Na2FeGeS4 in #5, spins 120° spiral by PBEsol -> net magnetic moment 0.00 μB per atom
MnFePdNi in #10 by r²SCAN (remark: not the ground state) -> net magnetic moment 2.06 μB per atom